Compound, Space group, System, Method, Remark, Result
Mn2Ni9Sb, P4/mmm, -, r2SCAN, doubtful: it includes the strain energy of another functional's geometry, enthalpy of formation -0.17 eV/atom
ordered Mg0.2Zn0.8Se0.4Te0.6, R3m, -, PBEsol+D3, doubtful: it includes the strain energy of another functional's geometry, enthalpy of formation -0.41 eV/atom
Cu2HgPbSe2Te2, C2, -, PBEsol, -, density of states within about 0.2 eV of the Fermi energy 0.286 states/eV per atom
C14H12CoN2O10, P-1, at 4 GPa, r2SCAN+rVV10, doubtful, magnetic moment 0.08 μ_B/atom
Sr2SiCN4, C2/m, "(001) biaxial strain, ε = -2.4%", WC, -, computed direct band gap 1.356 eV
Ti4AuAsO2, P-6m2, -, PBEsol, -, cell volume per atom 12.9 A^3/atom
CsPdO6I, P312, -, r2SCAN, -, effective mass of electrons 2.13 m0
CdZn3PbO6, R3m, -, r2SCAN, -, calculated density 7.021 g/cc; avg. NN distance rNN 2.045 Å; unit-cell edge length a 3.465 Å; unit-cell parameter c 41.74 Å; average distance from the Pb site to its 7 nearest neighbors 2.262 Å